Si(100)-(2×1):F with one F on each dimer atom, etch step (*Si)2GeF2 + HF(g) → (*Si)GeF3 + *SiH (HF breaking the Ge-Si back bond; once the site has reacted with 1 F2; Ge in place of the reacting Si atom), A = 1.18 nm² per surface cell; transition-state theory on ωB97M-V//r2SCAN+rVV10 with a CCSD(T) cluster correction (remark: r2SCAN+rVV10 missed its lab check on barriers); log10 of the rate per empty site in s⁻¹ for gas-phase reactant at 1 Torr crossing the barrier at 25 °C: -26.9; log10 of the rate per empty site in s⁻¹ for gas-phase reactant at 1 Torr crossing the barrier at 250 °C: -14.1; log10 of the rate per empty site in s⁻¹ for gas-phase reactant at 1 Torr crossing the barrier at 600 °C: -7.2; log10 of the unimolecular rate constant in s⁻¹ at 25 °C, adsorbed state to transition state: -22.4; log10 of the unimolecular rate constant in s⁻¹ at 250 °C, adsorbed state to transition state: -7.5; log10 of the unimolecular rate constant in s⁻¹ at 600 °C, adsorbed state to transition state: 0.4